Computed values

We ran HSE06+D3(BJ) on Zr3SSe5 [P3m1] (+1% biaxial strain in the (0001) plane) (remark: without LO-TO splitting) and found that its ω_max(Γ) is 325 1/cm.
We ran r2SCAN on Cs5H3F2 [C2/m] (+2.4% biaxial strain in the (001) plane, other dimensions held) (remark: without LO-TO splitting) and found that its ω_max(Γ) is 625 1/cm.